Calculated properties

crystal, symmetry, system, method, result, experiment
KLaTi2O6, C2/m, -1% uniaxial strain along [010], CAM-B3LYP+SOC, computed smallest direct gap 8.216 eV, -
monoclinic BaPbO3 perovskite, -, with the lattice vectors of SrPbO3, hybrid DFT (HSE06), computed smallest direct gap 2.711 eV, -
Pb5SnTe6, P-3m1, -, optB88-vdW, computed smallest direct gap 0.670 eV, -
ordered GaP0.6Sb0.4, R3m, -, HISS, computed smallest direct gap 0.649 eV, -
rhombohedral Al4C3, R-3m, under +5.4% shear between [0001] and [11-20], hybrid DFT (HSE06), computed smallest direct gap 2.826 eV; energy relative to the unstrained cell 12.04 meV/atom; shear stress 6.238 GPa, -
Se5S3, P1, under 6 GPa, M05-2X, computed smallest direct gap 4.359 eV, -
CdO, I4/m, -, hybrid DFT (HSE06), computed smallest direct gap 1.621 eV, "CdO (Fm-3m): smallest direct gap 2.26 eV (polycrystal, optical, degenerate n-type, annealed at 900 C, Burstein shifted, photocurrent spectroscopy)"
MgCdZnS3, R3m, -, GW (G₀W₀@r2SCAN), computed smallest direct gap 3.175 eV, -